First-principles data

Task: estimate the r2SCAN+rVV10 result for the reaction [C6H15O3Si]* + Hf(NMe2)4 → NMe2* + [C6H15O3Si]Hf(NMe2)3* (Hf(NMe2)4 = tetrakis(dimethylamido)hafnium) at a full inhibitor layer of trimethoxy(propyl)silane (bound by Si(nPr)(OMe)3 → SiC6H15O3* + ½ H2; 1.9 per nm²) on bare Ru(0001) (1.57 nm² cell) (remark: an unconfirmed saddle).
Answer: interatomic distance between the reacting hafnium and oxygen atoms at the transition state 2.25 angstrom, interatomic distance between the reacting hafnium and nitrogen atoms at the transition state 3.13 angstrom and interatomic distance between the reacting nitrogen and ruthenium atoms at the transition state 2.26 angstrom

Task: estimate the r2SCAN+rVV10 result for the reaction [C5H7O2]* + Hf(OtBu)4 → OtBu* + [C5H7O2]Hf(OtBu)3* (Hf(OtBu)4 = tetrakis(tert-butoxo)hafnium) at a full inhibitor layer of acetylacetone (enol) (bound by Hacac + OH* → C5H7O2* + H2O; 3.3 per nm²), less one molecule per cell, on amorphous HfO2 with 6.7 OH per nm² (1.19 nm² cell) (remark: an unconfirmed saddle; one patch of a glass that a learned potential made).
Answer: shortest reacting Hf–O distance at the TS (of 4) 2.07 angstrom and transition-state Hf···O separation, maximum of 4 reacting pairs 4.32 angstrom

Task: estimate the r2SCAN+rVV10 result for the reaction [C11H19O2]* + HfCl4 → Cl* + [C11H19O2]HfCl3 at a full inhibitor layer of 2,2,6,6-tetramethyl-3,5-heptanedione (enol) (bound by Hthd + OH* → C11H19O2* + H2O; 1.4 per nm²) on a-SiO<sub>2</sub> slab with 4.1 surface OH per nm² (1.45 nm² cell) (remark: an unconfirmed saddle; one patch of a glass that a learned potential made; the reference layer relaxed to a lower form; the slab has a lower form).
Answer: interatomic distance between the reacting hafnium and oxygen atoms at the transition state 2.49 angstrom, interatomic distance between the reacting chlorine and silicon atoms at the transition state 2.38 angstrom, interatomic distance between the reacting hafnium and chlorine atoms at the transition state 2.51 angstrom and interatomic distance between the reacting oxygen and silicon atoms at the transition state 1.98 angstrom

Task: estimate the r2SCAN+rVV10 result for the reaction [C7H5O2]* + HfCl4 → Cl* + [C7H5O2]HfCl3 at a full inhibitor layer of benzoic acid (bound by PhCOOH + NH2* → C7H5O2* + NH3; 4.3 per nm²) on NH<sub>2</sub>/NH-terminated amorphous Si<sub>3</sub>N<sub>4</sub> (4.3 NH<sub>2</sub>/nm², 4.3 NH/nm²) (1.16 nm² cell) (remark: one patch of a glass that a learned potential made; the slab has a lower form).
Answer: interatomic distance between the reacting hafnium and oxygen atoms at the transition state 2.15 angstrom, interatomic distance between the reacting chlorine and silicon atoms at the transition state 2.20 angstrom, interatomic distance between the reacting hafnium and chlorine atoms at the transition state 2.55 angstrom and interatomic distance between the reacting oxygen and silicon atoms at the transition state 2.14 angstrom